Within DD-RSH-CAM with spin-orbit coupling, triclinic Na₂SiTeO₆ [P1̄, #2] is found to have a calculated excess of the least direct gap over the band gap by DD-RSH-CAM of 0.08 eV.